Calculated properties

1. BaAl2ZrO6 (P-1): r2SCAN enthalpy of formation -3.43 eV/atom